Simulation summary

LiDy2Ir2 (Immm), (211) surface by r2SCAN → surface energy 1.40 J/m2
Cu2CdGeTe3Se (Cm), Ru on Cu's site by the study of a defect (r2SCAN+rVV10, against HSE06's band edges) → defect's formation energy in mid-gap, under the growth that favours it 2.74 eV
chalcopyrite lithium indium diselenide by HSE06 → volume 26.3 Å³/atom
Y4Ge3 (I-43d, no. 220) by r2SCAN → energy of formation -1.01 eV/atom
Zr2BS (P63/mmc) by PBEsol → mean surface energy of the equilibrium shape 1.89 J/m², share of the equilibrium shape on its main form of face 41 %, flatness of the equilibrium shape 1.02, elongation of the equilibrium shape 1, sphericity of the equilibrium shape 0.94, formation energy of a 5 nm particle -1.056 eV per atom
TiNb5C4 (C2/m, no. 12) by r2SCAN → shear modulus 115 GPa, Young's modulus 296 GPa
Ti3NbN2 (Cmcm, no. 63), neutral vacant nitrogen site (Va_N), N-rich limit by r2SCAN → defect formation energy 4.01 eV
Li2Mo3S4 (P1, no. 1) by r2SCAN+rVV10 → bulk modulus 78 GPa
NaLuTe2 (R-3m, no. 166) by the study of doping limits (r2SCAN+rVV10, against HSE06's band edges) → n-type doping limit below the conduction-band bottom -0.517 eV, p-type doping limit above the valence-band top -0.25 eV
CaIn2Bi (P4/mmm, no. 123) by r2SCAN+rVV10 → shear modulus 15 GPa, Young's modulus 40 GPa
Ir3S8 (R-3, no. 148), (02-21) slab by r2SCAN+rVV10 → ionization energy 6.03 eV
Ta3Ru3Pt2 (Pmmm, no. 47) by r2SCAN → bulk modulus 278 GPa
La18Mn8ZnSb36 (C2) by r2SCAN → volume 29.5 Å³/atom
YGe3 (Cmcm, no. 63), (170) slab by r2SCAN → surface energy 0.92 J/m2
titanyl sulfate (Pnma, no. 62) by an optimally tuned hybrid → computed band gap 4.35 eV
La3AgSiS7 (P63, no. 173) by r2SCAN+rVV10 → computed band gap 2.20 eV
Nb36PtGa17C18 (P-6m2) by r2SCAN → net moment 0.00 μB/atom
ThRu3Si2 (P6/mmm, no. 191), (21-31) slab by r2SCAN → work function 4.31 eV
iron monoboride (Cmcm, no. 63), (010) slab, slab: large by r2SCAN → adsorption energy of N by r2SCAN -0.34 eV, adsorption energy of O by r2SCAN -0.40 eV, adsorption energy of N less that of O by r2SCAN 0.061 eV
Sr9Cu2Zn4O14 (C2/m, no. 12) by r2SCAN → energy of formation -2.38 eV/atom
Cd16Be7SnO24 (Pm, no. 6) by r2SCANh → energy of formation -1.65 eV/atom
Ti4N5 (I4/m, no. 87), (001) slab, sites: 1 by RPA, on RPBE's structures → adsorption energy of H in the RPA -0.47 eV
strontium uranate (Pbcm, no. 57) by an optimally tuned hybrid (PBE-based, with a spin-orbit correction) → computed excess of the least direct gap over the band gap, by the optimally tuned hybrid 0.00 eV
PbSn(BO3)2 (R-3, no. 148) by HSE06 → computed least direct gap 5.52 eV